Computed values

crystal; space group; system; functional; result
TaW2Al5; P4/mmm; -; DFT-PBEsol; density of states within about 0.2 eV of the Fermi level 0.676 states/eV per atom
cubic MgLa3Fe; Pm-3m; -; r2SCAN-L; density of states within about 0.2 eV of the Fermi level 1.120 states/eV per atom
orthorhombic Y3Ir; Cmcm; under 4 GPa; DFT-PBEsol; density of states within about 0.2 eV of the Fermi level 1.115 states/eV per atom
tetragonal ScNiC2; P4/nmm; -; DFT-PBEsol; "density of states within about 0.2 eV of the Fermi level 0.424 states/eV per atom; shear modulus (Hill average) 102.7 GPa; Young's modulus (Hill average) 263.2 GPa; elastic constant C11 323.3 GPa; elastic constant C12 152.6 GPa; elastic constant C13 108.1 GPa"
trigonal SnGe2STe2; P-3m1; under 3 GPa; r2SCAN-L; density of states within about 0.2 eV of the Fermi level 0.053 states/eV per atom
Mg4Mo2N; I4/mmm; -; TM; density of states within about 0.2 eV of the Fermi level 0.528 states/eV per atom
monoclinic Ba3Cu2P4; C2/m; using the Ba3Ag2P4 cell parameters; HISS; density of states within about 0.2 eV of the Fermi level 0.154 states/eV per atom
orthorhombic Ta2Se5; Cmmm; -; DFT-PBEsol; density of states within about 0.2 eV of the Fermi level 0.581 states/eV per atom
WCo5; Cmmm; -; DFT-PBEsol; "density of states within about 0.2 eV of the Fermi level 1.178 states/eV per atom; spin polarisation near the Fermi level -32.66 %; largest spin moment on one atom 1.256 μB"
cubic boron monoselenide (BSe); Fm-3m; -; r2SCAN+rVV10; "density of states within about 0.2 eV of the Fermi level 0.244 states/eV per atom; mean Fermi velocity 15.52 10⁵ m/s; shear modulus (Hill average) 85.60 GPa; Young's modulus (Hill average) 208.2 GPa; energy relative to the R3m structure 1134 meV/atom; Poisson's ratio (Hill average) 0.216"
monoclinic Cu4ZnAl; C2/m; -; MVS; density of states within about 0.2 eV of the Fermi level 0.258 states/eV per atom
L12 PtCu3; -; -; DFT-PBEsol; density of states within about 0.2 eV of the Fermi level 0.474 states/eV per atom
tetragonal Ti6CoCu; I4/mmm; -; r2SCAN-L; density of states within about 0.2 eV of the Fermi level 1.031 states/eV per atom
hexagonal Pd2Al3; P63/mmc; -; optB88-vdW; density of states within about 0.2 eV of the Fermi level 0.416 states/eV per atom
rhombohedral Na2Hg2CaBi2; R-3m; +2% biaxial strain parallel to (0001); TM; density of states within about 0.2 eV of the Fermi level 0.342 states/eV per atom
MoAs2; C2/m; -2% biaxial strain in the (010) plane; DFT-HSE06; density of states within about 0.2 eV of the Fermi level 0.230 states/eV per atom